Computed values

NiO in Fm-3m, (100) surface by DFT-r2SCAN → surface formation energy 1.13 J/m²
AuScTe3 in P63/mmc by r2SCAN+rVV10 → site magnetic moment (max.) 0.23 μB, spontaneous magnetization 0.00 T, abs(P(EF)) 0.00 %, magnetic energy difference ΔE = E_other − EFM (lowest-energy other order) -6 meV per magnetic atom
calcite-type ScBO3 in R-3c, #167 by DFT-HSE06 → computed electronic band gap 6.30 eV
BeBa2O3 in P-1, #2 by DFT-r2SCAN → atomic volume 15.6 Å³/atom